Simulation summary

formula & symmetry & case & functional & wavenumber of the lowest-lying optical phonon at the Brillouin zone centre (negative if imaginary) [1/cm] \\
\hline
GaMoO4F & P4/nmm, No. 129 & pressure: 4 GPa & r2SCAN meta-GGA & -113.9 \\
ordered In0.25Al0.75Sb & P3m1, No. 156 & +2% (11-20) biaxial strain & HSE06 hybrid DFT & 36.73 \\